Simulation summary

SnGeSe4, ultrathin sheet by DFT-PBE -> VBM depth below vacuum 5.81 eV